formula; symmetry; case; method; remark; result
cubic platinum; Fm-3m, cubic; free-standing [111] nanowire (d = 0.93 nm), 31 atoms/cell; RPBE on rescaled PBEsol geometries; -; g(E_F), electronic density of states per atom at the Fermi level 2.63 states/(eV atom)
orthorhombic hafnium disilicide; Cmcm, orthorhombic; Si lattice sites left vacant at random, c = 5.9/100 per lattice site, or 9% relative to Si sites only; LDA on PBEsol geometries; -; g(E_F), electronic density of states per atom at the Fermi level 0.30 states/(eV atom)
hexagonal molybdenum monophosphide; P-6m2, hexagonal; self-supporting film (orientation (0001), thickness 1.11 nm), 7 atomic planes, top and bottom surfaces terminated by molybdenum; r2SCAN; -; g(E_F), electronic density of states per atom at the Fermi level 0.805 states/(eV atom)
tetragonal moly disilicide; I4/mmm, tetragonal; free-standing [100] nanowire (d = 0.56 nm), modeled as a periodic Mo2Si4 cell of 6 atoms; PBEsol + non-self-consistent spin-orbit coupling on rescaled r2SCAN geometries; partly reconstructed from the ideal cut; g(E_F), electronic density of states per atom at the Fermi level 0.315 states/(eV atom)
CoSi2; Fm-3m; free-standing 3.99 nm thick (111) film, 39 atomic layers, both faces Si-terminated and cut 0.77 Å above the next Co layer; PBEsol on rescaled r2SCAN geometries; -; g(E_F), electronic density of states per atom at the Fermi level 0.410 states/(eV atom)
orthorhombic palladium monosilicide; Pnma, orthorhombic; random substitution of palladium by silicon, c = 6.2/100 per lattice site, or 12% relative to Pd sites only; r2SCAN on PBEsol geometries; a cell changed shape, which a film might not allow; g(E_F), electronic density of states per atom at the Fermi level 0.31 states/(eV atom)
cubic elemental tantalum; Im-3m, cubic; self-supporting film (orientation (100), thickness 1.82 nm), 11 ML thick; PBEsol + non-self-consistent spin-orbit coupling on rescaled r2SCAN geometries; -; g(E_F), electronic density of states per atom at the Fermi level 1.20 states/(eV atom)
orthorhombic titanium disilicide; Fddd, orthorhombic; free-standing [001] nanowire (d = 0.79 nm), bulk lattice parameters ordered a < b < c, periodic unit Ti10Si20 with 30 atoms; r2SCAN; partly reconstructed from the ideal cut; N(E_F) (with broadening, E_F within the gap) 0.106 states/(eV atom)